- C dangling bond back-bonded to three Si atoms near the SiO2/4H-SiC(11-20) interface, 0.9 Å from interface 2, 4H-SiC side: DFT-HSE06 (remark: one site in one model; one charge is only metastable; this method failed its lab check) E(+1/0) − EV in terms of the 4H-SiC valence band edge -0.11 eV
- O vacancy near the (0001)-oriented 4H-SiC/Al2O3 interface, C-face (000-1) 4H-SiC/a-Al2O3 interface 2, site 5.3 Å into the Al2O3, bonded to 3 Al: DFT-r2SCAN (remark: one site in one model; not converged with the cell's size; a lower structure may be missing; the same calculation in HSE06 missed its lab check) E(+2/0) − EV in terms of the 4H-SiC valence band edge 1.78 eV